Computed values

r2SCAN+rVV10 predicts that AlCuInTe₄ (P222₁) has a density of 5.40 g/cm³, an energy above competing phases of 24 meV/atom and a cohesive energy of 3.29 eV/atom.

r2SCAN meta-GGA gives BaMo2O6 (P212121) a density of 5.63 g/cm³, an energy above competing phases of 125 meV/atom and a cohesive energy of 5.79 eV/atom.

r2SCAN+U gives CuO₄Rh₂ (Pnma) a density of 7.42 g/cm³ and an energy above competing phases of 11 meV/atom.

r2SCAN meta-GGA gives Cu2ZnO2 (P-3m1) a density of 7.33 g/cm³, an energy above competing phases of 261 meV/atom, a cohesive energy of 3.69 eV/atom and a states at Fermi level of 0.59 per eV per atom.